Computed values

Formula & Space group & Case & Functional & Remark & Result \\
\hline
one rhodium atom on an unsupported 1T-PtS$_{2}$ monolayer with two sulfur vacancies, one on each side, at the closest possible distance & - & - & r2SCAN+rVV10 & this method missed its lab check; the empty opening is metastable & binding energy at the global-minimum site with respect to the free atom, positive if bound 4.87 eV; relative energy of the permeation transition state (reference: isolated atom) -2.98 eV; adsorption energy at the most stable site relative to bulk Rh, negative if more stable than the bulk 0.92 eV; transition-state energy for passing through the sheet, relative to bulk Rh 2.81 eV; energy relative to an adatom on the pristine sheet at its deepest site -1.87 eV; relative energy of the pass-through transition state (zero: adatom on pristine sheet) 0.03 eV \\
one S adatom on unsupported puckered single-layer SnS & - & - & dielectric-dependent range-separated hybrid r2SCAN & one charge is never the lowest in HSE06 (negative U); such values missed their lab check & (−2/−1) thermodynamic transition level above the valence band edge 2.24 eV; (−2/−1) thermodynamic transition level below the conduction band edge 0.85 eV; ε(-1/-2) − E$_{vac}$ -3.44 eV \\
near-interface O vacancy in Si$_{4}$O$_{5}$N$_{2}$/Si(001) & - & 0.3 Å into the amorphous Si4O5N2 from interface 1, total charge 0, reaction: Si-Si + NH3 → Si-NH2 + H-Si & HISS & one path at one site in one model; an end point may not be fully relaxed; the path dips below its start; not checked against measurements & ΔE = E$_{final}$ − E$_{initial}$ -0.96 eV \\
gaseous Zr(NEt2)4 & - & name: tetrakis(diethylamido)zirconium & ωB97X-D3(BJ) & - & Hirshfeld charge on Zr 0.62 e; least positive Hirshfeld charge on one diethylamido ligand -0.17 e; most positive Hirshfeld charge on one diethylamido ligand -0.16 e \\
β-Si$_{3}$N$_{4}$(0001) with 6.0 surface NH$_{2}$ and 6.0 surface NH species per square nanometre & - & reaction N-SiHCl2* + NH3 → N-SiHCl(NH2)* + HCl (co-reactant's ligand exchange; following N-H* + SiHCl3 → N-SiHCl2* + HCl; the grafted Si is bonded to one NH of the surface), 1.50 nm² surface cell & r2SCAN+rVV10 & - & zero-point energy correction to the activation energy from the adsorbed state -0.20 eV; zero-point correction to E$_{TS}$, with the separated reactants as the zero of energy -0.03 eV; ΔZPE_ads before reaction 0.17 eV; ZPE(separated products) − ZPE(separated reactants) -0.08 eV \\
InGaZnO$_{4}$ in the amorphous state & - & O atom (bonded to 1 In, 1 Ga and 1 Zn; 2.29 Å from the defect) at interstitial H (charge -1; as a hydroxyl; nearest metals Ga at 2.5 Å, Ga at 2.7 Å, In at 2.7 Å, Zn at 2.7 Å and Ga at 2.8 Å) & r²SCAN & not checked against measurements; a learned potential made the glass; it may ionize in a larger cell; metals trap two of the electrons, and in HSE06 such forms are almost never as stable as charge +1; includes a lasting rearrangement of the glass; without the cell's charged background, about 0.2 eV higher per unit of positive charge; with the core hole its sign may differ & initial-state O 1s core-level shift (CLS) from the mean O binding energy in the defect-free film 0.00 eV; initial-state oxygen 1s core-electron binding energy minus that of the same atom without the defect -0.04 eV \\
a free-standing (011) film of 8 cation layers cut from polar orthorhombic (Pca21) ZrO2 & - & polar axis c, bare, faces named by its polarization as cut & one-shot HSE06 on r2SCAN+rVV10 orbitals and geometries & not checked against measurements; the film left that phase as it relaxed, and what it became depends on the search; the k-mesh can miss a band edge & IE (positive polar face) 6.95 eV; ionisation energy I of the surface with negative bound charge 6.95 eV; EA (positive polar face) 1.62 eV; χ (P⁻ surface) 1.62 eV; calculated band gap (counting any surface states) 5.33 eV \\
ClF$_{3}$ on the 2×1 reconstructed Si(100) surface terminated by one H per dimer atom & - & coverage 0.85 per nm², reacted: split into Cl (on Si) and 3 × F (on Si), 3 Cl-F bonds opened & HSE06-D3//r2SCAN+rVV10 & not checked against measurements; other products may be lower & ΔE$_{ads}$, reactive, from the gas phase (exothermic < 0) -10.94 eV \\
N dangling bond (backed by two Si) near the interface of Si$_{2}$N$_{2}$O on Si(001) & - & 4.7 Å into the amorphous Si2N2O from interface 2, total charge 0, reaction: N-H + H′2 → N-H′ + HH′ & RPBE & one path at one site in one model; not checked against measurements & energy of the reaction's starting structure, taking the isolated uncharged passivated site plus H$_{2}$ in vacuum as zero 1.17 eV; E$_{TS}$ − [E(neutral passivated site) + E(H$_{2}$, gas)] 3.77 eV; final-state energy relative to the isolated neutral passivated site and gas-phase H$_{2}$ 1.17 eV \\
bixbyite In2O3 & Ia-3 & K on In's site, on the 8a site with 6 O neighbours at a mean 2.18 Å & r2SCAN with HSE06 band edges + a polaron self-interaction correction & the host's gap may be too narrow; the carriers probably lie mostly on the host's atoms & (−2/−1) thermodynamic transition level above the valence band edge 1.46 eV; (−2/−1) thermodynamic transition level below the conduction band edge 1.15 eV \\
Ru_6 cluster on α-cristobalite SiO$_{2}$(101) with 4.9 single silanols per nm² & - & prior to any reaction with the substrate & r2SCAN+rVV10 & this method missed its lab check; may include a change of the surface itself; rests on an intact structure that is metastable against reacting with the surface; the program warned about an electronic state; the flat form isn't level & energy of the heaped or upright form less the flat-lying form -3.88 eV \\
w-AlN:Lu with Lu at 50% of cation sites & - & stress-free, single Al$_{24}$Lu$_{24}$N$_{48}$ special quasirandom structure, lowest-barrier path found without constraints for polarization reversal in 48 formula units & DFT-LDA & not checked against measurements & ferroelectric switching barrier 37.9 meV per formula unit \\
gas-phase dissociative ionization e⁻ + SiMe2F(NHSiMe3) → SiMeF(NHSiMe3) + CH3⁺ + 2 e⁻ & - & - & r2SCAN-D4//ωB97X-D3(BJ) & not checked against measurements & thermodynamic threshold (T = 0 K) 13.89 eV \\
amorphous InGaZnO_x (In/Ga/Zn molar ratio 1/4/1) & - & O atom (bonded to 2 In and 1 Ga; 2.58 Å from the defect) at an O vacancy holding one H (charge +1; as H on metal; the missing O was bonded to 1 In and 2 Ga; nearest metals Ga at 1.7 Å, Ga at 1.9 Å, In at 2.2 Å, Ga at 3.4 Å and In at 3.4 Å) & r²SCAN & such values missed their lab check; a learned potential made the glass & C_Q(¹⁷O) 5.27 MHz; EFG asymmetry parameter η 0.14 \\
the reaction CHCHO* → HCO* + CH* on Ru(10-11) & - & - & optB88-vdW//rev-vdW-DF2 & the same calculation in rev-vdW-DF2 missed its lab check & activation energy from the adsorbed reactant 0.76 eV \\
Sb on Ga's site in free-standing monolayer GaTe & - & - & r2SCAN+rVV10 & such values missed their lab check & (−1/0) thermodynamic transition level above the valence band edge 1.74 eV; (−1/0) thermodynamic transition level below the conduction band edge 0.11 eV; ε(0/-1) − E$_{vac}$ -3.80 eV; (−2/−1) thermodynamic transition level above the valence band edge 2.29 eV; (−2/−1) thermodynamic transition level below the conduction band edge -0.44 eV; ε(-1/-2) − E$_{vac}$ -3.25 eV \\
amorphous In-Ga-Zn oxide (In:Ga:Zn = 1:3:2) & - & Ga atom (neighbours O at 1.83, 1.86 and 1.86 Å; nearest metal Ga at 3.11 Å; 1.57 Å from the defect) with the most spin in its sphere at an O vacancy (charge +1; the missing O was bonded to 2 Ga and 1 Zn; nearest metals Ga at 1.6 Å, Zn at 1.9 Å, Ga at 2.5 Å, Ga at 3.0 Å and In at 3.5 Å) & r²SCAN & a learned potential made the glass; it may ionize in a larger cell; this form is never the stable one in HSE06 & s-orbital spin population in the atom's PAW sphere 0.133 electrons; on-site p spin magnetisation within the PAW radius 0.110 electrons; d component of the site-projected spin magnetisation (PAW sphere) 0.001 electrons \\
atomic P adlayer on Al/Ir-terminated IrAl(110) & - & surface cell area 1.02 nm² & optB88-vdW//rev-vdW-DF2 & not checked against measurements & adlayer formation energy per adsorbate at 1.0/nm², with gaseous PH$_{3}$ and H$_{2}$ as reference states -1.25 eV; adlayer formation energy per adsorbate at 3.9/nm², with gaseous PH$_{3}$ and H$_{2}$ as reference states -1.11 eV; adlayer formation energy per adsorbate at 5.9/nm², with gaseous PH$_{3}$ and H$_{2}$ as reference states -1.04 eV; adlayer formation energy per adsorbate at 7.8/nm², with gaseous PH$_{3}$ and H$_{2}$ as reference states -0.89 eV; adlayer formation energy per adsorbate at 9.8/nm², with gaseous PH$_{3}$ and H$_{2}$ as reference states -0.81 eV; adlayer formation energy per adsorbate at 11.7/nm², with gaseous PH$_{3}$ and H$_{2}$ as reference states -0.74 eV \\
second saddle point on the path by which Cl⁻ cleaves the Mo–O bond of the MoO$_{3}$ model compound MoO$_{2}$(OH)-OMoO$_{2}$OH in water & - & 3 further explicit waters, etchant at 1 mol/L, a path on which the metal first binds the new group; at this point: Mo-O breaks & B3LYP-D4/C-PCM & the vibrations don't confirm a saddle & Mo–O_LG distance (LG: leaving group) 3.107 Å; imaginary frequency (absolute value) 18 cm-1 \\
gaseous GaCl(NMe2)2⁺ & - & doublet, cation of: chlorobis(dimethylamido)gallium & ωB97X-D3(BJ) & - & Ga–Cl interatomic distance 2.090 Å; distance from the Ga centre to the nearest ligand N atom 1.769 Å; longest Ga–N distance from the central atom to a ligand 1.970 Å; smallest Cl–Ga–N bond angle 108 deg; max. bond angle Cl-Ga-N 134 deg; nitrogen–gallium–nitrogen angle 118 deg \\
monoclinic (P21/c) ZrO2 with Zn on 9.38% of the cation sites and compensating vacancies on 4.69% of the O sites & - & stress-free, one quasi-random Zr29Zn3O61 cell & DFT-LDA & not checked against measurements & calculated band gap (counting any defect levels) 3.37 eV \\
conversion of Si$_{2}$H$_{6}$* + Br* to SiH$_{3}$SiH$_{2}$* + HBr* on the Si termination of C49-TiSi$_{2}$(021) (cell axes a < c < b) & - & - & r2SCAN+rVV10//rev-vdW-DF2 & not checked against measurements & ΔE$_{r}$ (each adsorbed species calculated separately) 0.57 eV \\
a-HfO$_{2}$ with a surface OH coverage of 6.7 per nm² & - & reaction [C6H6N]* + Hf(MeCp)2Me(OMe) → Me* + [C6H6N]Hf(MeCp)2(OMe) (Hf(MeCp)2Me(OMe) = methoxo(methyl)bis(methylcyclopentadienyl)hafnium) at a full inhibitor layer of aniline (bound by aniline + OH* → C6H6N* + H2O; 4.2 per nm²), less one molecule per cell,, 1.19 nm² supercell & r2SCAN+rVV10 & not checked against measurements; one patch of a glass that a learned potential made & transition-state energy relative to the separated reactants 1.44 eV; energy barrier with respect to the adsorbed state 2.35 eV; E(adsorbed products) − E(separated reactants) -0.35 eV; reaction energy to the fully separated products, referenced to the separated reactants 0.65 eV \\
cubic Rh & No. 225 & O_i at the 1/2⟨110⟩ 60° dislocation, b = 1/2⟨110⟩, line direction ⟨110⟩, slip plane (111), defect spacing of 8.0 Å along the line & GGA-PBEsol & - & shortest interatomic distance to O at the core 1.94 Å; net charge of O at the dislocation core from Löwdin population analysis -0.56 e; distance of the lowest-energy site from the dislocation core centre 4.1 Å; excess Voronoi volume of its most stable site in the clean dislocation core 5.1 % \\
monocation [Ni(NCS)(H$_{2}$O)$_{5}$]⁺ in water solution & - & octahedral, triplet, ligand bound by 1 N; ligand, in any protonation state: thiocyanate & B3LYP-D4/C-PCM with 12 explicit outer waters & - & Ni–N(ligand) distance (mean) 2.064 Å; average Ni–OH₂ bond length 2.113 Å; number of solute–outer water hydrogen bonds with the solute as donor 10; n$_{HB}$ accepted from outer-shell waters 7 \\
alpha-Al$_{2}$O$_{3}$ & No. 167 & C–C complex (C$_{Al}$–C$_{O}$), charge -1, atom: O with 1 C at 1.46 Å and 3 Al at 1.98 to 2.09 Å, 1.5 Å from the defect & PBEsol ΔSCF on r2SCAN geometries & such values missed their lab check & O 1s core-level binding energy shift from the defect-free crystal 0.75 eV \\
hexagonal yttrium copper silicide YCuSi & No. 194 & cell and coordinates from the r²SCAN meta-GGA & r2SCAN+SOC & - & average Fermi velocity 4.43 ×10⁵ m/s \\
gas-phase silylation Ru(C2H5)Cp(CO)2 + SiH4 → Ru(C2H5)(SiH3)(CO)2 + CpH & - & - & ωB97X-D3(BJ) & - & new H–C bond length in the second product 1.11 Å; H-C Mayer BO (bond formed, product 2) 0.92 \\
gas-phase reaction SbMe2(vinyl) → SbMe2 + vinyl & - & - & a collision-limit estimate on r2SCAN-D4//PBE0-D3(BJ) & not checked against measurements & upper bound on log10(k∞/s⁻¹) at 200 °C -9.6; upper bound on log10(k∞/s⁻¹) at 300 °C -4.6; upper bound on log10(k∞/s⁻¹) at 400 °C -1.1 \\
zincblende AlN with 8.33% of the cations replaced by Ca and 8.33% of the anions by O & - & stress-free, Al$_{44}$Ca$_{4}$N$_{44}$O$_{4}$ SQS supercell, one configuration & DFT-LDA & not checked against measurements & a-axis lattice parameter 4.398 Å \\
zinc-blende Ge$_{0.5}$Si$_{0.5}$ & - & substitutional P impurity at the Si site, ordered structure, +1 charge state, defect concentration 1×10²⁰ cm⁻³, electron-phonon scattering neglected & HSE06 (partly with r2SCAN force constants) + T-matrix and Boltzmann transport & the same calculation in r2SCAN missed its lab check on dopants that give free carriers; the real, disordered material conducts heat much less well & κ$_{L}$ at 200 K 181 W/mK; κ$_{L}$ at 400 K 91.3 W/mK; κ$_{L}$ at 600 K 60.5 W/mK \\
amorphous Ga-Zn oxide (Ga:Zn = 1:2) & - & Zn atom (bonded to 4 O at 1.93 to 2.04 Å), defect-free, quenched sample 2 & r²SCAN & such values missed their lab check; a learned potential made the glass & ⁶⁷Zn quadrupolar coupling constant C_Q -10.7 MHz; EFG asymmetry parameter η 0.23 \\